Computed values

tetragonal LaNiRuP$_{2}$ (space group I$\bar{4}$m2) was studied in r2SCAN meta-GGA, where its La 5d projected DOS at the Fermi level (states/eV per La atom) equals 0.72, its La 4f projected DOS at the Fermi level (states/eV per La atom) equals 0.11, its Ni 3d projected DOS at the Fermi level (states/eV per Ni atom) equals 0.70, its Ru 4d projected DOS at the Fermi level (states/eV per Ru atom) equals 0.88 and its P 3p projected DOS at the Fermi level (states/eV per P atom) equals 0.35.

Within r²SCAN+rVV10, orthorhombic RuAg3Cl8 (space group C222, #21) is found to have a ruthenium electric field gradient (V$_{zz}$) of -10.3 ×10²¹ V/m², a Ru quadrupolar asymmetry parameter η$_{Q}$ of 0.98, a Ru quadrupolar coupling constant C$_{Q}$ (absolute value) of 115 MHz and a highest zero-field quadrupole resonance frequency of the Ru nuclei of 30.5 MHz.

Within r²SCAN+rVV10, monoclinic La$_{3}$Pd$_{2}$Sb$_{4}$ (space group C2/m) is found to have a plasma energy of 2.58 eV, a root mean square (RMS) electron velocity on the Fermi surface of 4.57 ×10⁵ m/s, a resistivity–mean free path product (ρλ) of 35.6 ×10⁻¹⁶ Ω m², a minimum plasma energy ħω_p of 2.22 eV, a largest intraband plasma frequency of 2.99 eV and a product of resistivity and electron mean free path along the most favourable axis of 26.9 ×10⁻¹⁶ Ω m².

orthorhombic LaTc$_{4}$Ge$_{2}$ (space group Cmmm) was studied in r2SCAN meta-GGA, where its Ge quadrupolar coupling constant C$_{Q}$ (absolute value) equals 34.8 MHz and its highest zero-field quadrupole resonance frequency of the Ge nuclei equals 5.79 MHz.